Calculated properties

We ran SOGGA on Ta6Ag3Au (Amm2) and found that its density of states N(E) averaged over approximately E_F ± 0.4 eV is 0.578 states/eV per atom and its E_mix (ref. Ta3Au2 and Ta3Ag2, both I4/mmm) is -5.035 meV/atom.

When AlB2-type BaGa2 (P6/mmm) is calculated with r2SCAN meta-GGA, the density of states N(E) averaged over approximately E_F ± 0.4 eV is 0.537 states/eV per atom and the highest zone-center phonon frequency of the computed cell is 200.4 cm⁻¹.